compound	system	method	remark	result
a-HfO<sub>2</sub> with an OH site density of 6.7 sites/nm²	HfCl4 adsorbed on a full inhibitor layer of 1-hexyne (bound by BuCCH + OH* → C6H9* + H2O; 5.0 per nm²), less one molecule per cell,, cell footprint 1.19 nm²	transition-state theory on optB88-vdW//r2SCAN+rVV10	not checked against measurements; it binds more strongly between the inhibitors; one patch of a glass that a learned potential made; rates may be too high at low temperature; with estimated vibrations	molecular desorption activation energy from the local Arrhenius slope at 250 °C 0.67 eV; base-10 logarithm of the rate constant for desorption of the intact molecule in s⁻¹ at 150 °C 8.5; base-10 logarithm of the rate constant for desorption of the intact molecule in s⁻¹ at 250 °C 10.0; base-10 logarithm of the rate constant for desorption of the intact molecule in s⁻¹ at 350 °C 11.1
a-SiO<sub>2</sub> with an OH site density of 4.1 sites/nm²	dicarbonyl(cyclopentadienyl)(ethyl)ruthenium adsorbed on a full inhibitor layer of bis(dimethylamino)dimethylsilane (bound by SiMe2(NMe2)2 + H* → SiC4H12N* + C2H7N; 2.1 per nm²), less one molecule per cell,, cell footprint 1.45 nm²	transition-state theory on HSE06-D3(BJ)//r2SCAN+rVV10	not checked against measurements; one patch of a glass that a learned potential made; the reference layer relaxed to a lower form; the slab has a lower form; with estimated vibrations	molecular desorption activation energy from the local Arrhenius slope at 250 °C 0.72 eV; base-10 logarithm of the rate constant for desorption of the intact molecule in s⁻¹ at 150 °C 9.3; base-10 logarithm of the rate constant for desorption of the intact molecule in s⁻¹ at 250 °C 11.0; base-10 logarithm of the rate constant for desorption of the intact molecule in s⁻¹ at 350 °C 12.1
bare TiN(100)	MoCl5 adsorbed on a full inhibitor layer of butylsilane (bound by SiH3(nBu) → SiC4H11* + ½ H2; 5.6 per nm²), less one molecule per cell,, 1.78 nm² cell	transition-state theory on r2SCAN+rVV10	not checked against measurements; the adsorbed precursor is ionized, so this holds only at about one per cell; with estimated vibrations	molecular desorption activation energy from the local Arrhenius slope at 400 °C 0.99 eV; log₁₀ of the Arrhenius prefactor for desorption of the intact molecule, in s⁻¹, at 400 °C 16.8; base-10 logarithm of the rate constant for desorption of the intact molecule in s⁻¹ at 250 °C 7.2; base-10 logarithm of the rate constant for desorption of the intact molecule in s⁻¹ at 400 °C 9.4; base-10 logarithm of the rate constant for desorption of the intact molecule in s⁻¹ at 550 °C 10.7
bare Cu(111) surface	bis(ethylcyclopentadienyl)ruthenium adsorbed on a full inhibitor layer of p-toluidine (bound by toluidine → C7H8N* + ½ H2; 4.0 per nm²), less one molecule per cell,, cell footprint 1.48 nm²	transition-state theory on r2SCAN+rVV10	not checked against measurements; with estimated vibrations	molecular desorption activation energy from the local Arrhenius slope at 250 °C 0.71 eV; log₁₀ of the Arrhenius prefactor for desorption of the intact molecule, in s⁻¹, at 250 °C 18.2; base-10 logarithm of the rate constant for desorption of the intact molecule in s⁻¹ at 150 °C 9.8; base-10 logarithm of the rate constant for desorption of the intact molecule in s⁻¹ at 250 °C 11.4; base-10 logarithm of the rate constant for desorption of the intact molecule in s⁻¹ at 350 °C 12.5
a-Al<sub>2</sub>O<sub>3</sub> with an OH site density of 7.2 sites/nm²	bis(acetylacetonato)dicarbonylruthenium adsorbed, cell footprint 2.22 nm²	transition-state theory on r2SCAN+rVV10	not checked against measurements; one patch of a glass that a learned potential made; the slab has a lower form	molecular desorption activation energy from the local Arrhenius slope at 250 °C 1.38 eV; log₁₀ of the Arrhenius prefactor for desorption of the intact molecule, in s⁻¹, at 250 °C 21.0; base-10 logarithm of the rate constant for desorption of the intact molecule in s⁻¹ at 150 °C 4.6; base-10 logarithm of the rate constant for desorption of the intact molecule in s⁻¹ at 250 °C 7.7; base-10 logarithm of the rate constant for desorption of the intact molecule in s⁻¹ at 350 °C 9.8; base-10 logarithm of the rate constant for desorption of the intact molecule in s⁻¹ at 450 °C 11.4
bare Co(0001) surface	bis(ethylcyclopentadienyl)ruthenium adsorbed on a full inhibitor layer of trimethoxy(propyl)silane (bound by Si(nPr)(OMe)3 → SiC6H15O3* + ½ H2; 1.4 per nm²), less one molecule per cell,, cell footprint 1.47 nm²	transition-state theory on optB88-vdW//r2SCAN+rVV10	not checked against measurements; with estimated vibrations	molecular desorption activation energy from the local Arrhenius slope at 250 °C 1.23 eV; base-10 logarithm of the rate constant for desorption of the intact molecule in s⁻¹ at 150 °C 3.6; base-10 logarithm of the rate constant for desorption of the intact molecule in s⁻¹ at 250 °C 6.4; base-10 logarithm of the rate constant for desorption of the intact molecule in s⁻¹ at 350 °C 8.3
a-MoO<sub>3</sub> surface (4.1 OH nm⁻²) representing the native oxide of molybdenum	dicarbonyl(methylcyclopentadienyl)(nitrosyl)molybdenum adsorbed, cell footprint 1.46 nm²	transition-state theory on HSE06-D3(BJ)//r2SCAN+rVV10	not checked against measurements; one patch of a glass that a learned potential made	molecular desorption activation energy from the local Arrhenius slope at 250 °C 0.95 eV; base-10 logarithm of the rate constant for desorption of the intact molecule in s⁻¹ at 150 °C 7.1; base-10 logarithm of the rate constant for desorption of the intact molecule in s⁻¹ at 250 °C 9.3; base-10 logarithm of the rate constant for desorption of the intact molecule in s⁻¹ at 350 °C 10.8; base-10 logarithm of the rate constant for desorption of the intact molecule in s⁻¹ at 450 °C 11.8
(0001) face of ruthenium with atomic oxygen adsorbed in one of every four hcp hollows (2×2 periodicity)	tetrakis(dimethylamido)hafnium adsorbed on a full inhibitor layer of aniline (bound by aniline → C6H6N* + ½ H2; 4.0 per nm²), less one molecule per cell,, cell footprint 1.76 nm²	transition-state theory on optB88-vdW//r2SCAN+rVV10	not checked against measurements; with estimated vibrations	molecular desorption activation energy from the local Arrhenius slope at 250 °C 1.21 eV; base-10 logarithm of the rate constant for desorption of the intact molecule in s⁻¹ at 150 °C 4.6; base-10 logarithm of the rate constant for desorption of the intact molecule in s⁻¹ at 250 °C 7.4; base-10 logarithm of the rate constant for desorption of the intact molecule in s⁻¹ at 350 °C 9.3
bare Pt(111) surface	MoCl5 adsorbed on a full inhibitor layer of butanethiol (bound by BuSH → C4H9S* + ½ H2; 5.4 per nm²), less one molecule per cell,, cell footprint 1.67 nm²	transition-state theory on rev-vdW-DF2//r2SCAN+rVV10	not checked against measurements; the inhibitors move aside, over an unknown barrier; with estimated vibrations	molecular desorption activation energy from the local Arrhenius slope at 400 °C 1.17 eV; base-10 logarithm of the rate constant for desorption of the intact molecule in s⁻¹ at 250 °C 6.8; base-10 logarithm of the rate constant for desorption of the intact molecule in s⁻¹ at 400 °C 9.4; base-10 logarithm of the rate constant for desorption of the intact molecule in s⁻¹ at 550 °C 11.0
a-TiO<sub>2</sub> with an OH site density of 4.1 sites/nm²	TiCl4 adsorbed on a full inhibitor layer of (dimethylamino)trimethylsilane (bound by SiMe3(NMe2) + H* → SiC3H9* + C2H7N; 3.4 per nm²), less one molecule per cell,, cell footprint 1.46 nm²	transition-state theory on optB88-vdW//r2SCAN+rVV10	not checked against measurements; it binds more strongly between the inhibitors; one patch of a glass that a learned potential made; rates may be too high at low temperature; with estimated vibrations	molecular desorption activation energy from the local Arrhenius slope at 250 °C 0.95 eV; base-10 logarithm of the rate constant for desorption of the intact molecule in s⁻¹ at 150 °C 6.8; base-10 logarithm of the rate constant for desorption of the intact molecule in s⁻¹ at 250 °C 8.9; base-10 logarithm of the rate constant for desorption of the intact molecule in s⁻¹ at 350 °C 10.4
a-InGaZnO<sub>4</sub> with an OH site density of 6.9 sites/nm²	tricarbonyl(2,3-dimethylbutadiene)ruthenium adsorbed, cell footprint 1.16 nm²	transition-state theory on r2SCAN+rVV10	not checked against measurements; one patch of a glass that a learned potential made; the slab has a lower form	molecular desorption activation energy from the local Arrhenius slope at 250 °C 0.81 eV; log₁₀ of the Arrhenius prefactor for desorption of the intact molecule, in s⁻¹, at 250 °C 18.0; base-10 logarithm of the rate constant for desorption of the intact molecule in s⁻¹ at 150 °C 8.3; base-10 logarithm of the rate constant for desorption of the intact molecule in s⁻¹ at 250 °C 10.2; base-10 logarithm of the rate constant for desorption of the intact molecule in s⁻¹ at 350 °C 11.4; base-10 logarithm of the rate constant for desorption of the intact molecule in s⁻¹ at 450 °C 12.3
(2×1)-reconstructed Si(100) with each dimer capped by one NH<sub>2</sub> and one H (NH<sub>2</sub> groups all on the same side of the row)	methoxo(methyl)bis(methylcyclopentadienyl)hafnium adsorbed, cell footprint 1.18 nm²	transition-state theory on r2SCAN+rVV10	not checked against measurements; crowded by its periodic images	molecular desorption activation energy from the local Arrhenius slope at 250 °C 0.72 eV; log₁₀ of the Arrhenius prefactor for desorption of the intact molecule, in s⁻¹, at 250 °C 19.5; base-10 logarithm of the rate constant for desorption of the intact molecule in s⁻¹ at 150 °C 10.9; base-10 logarithm of the rate constant for desorption of the intact molecule in s⁻¹ at 250 °C 12.6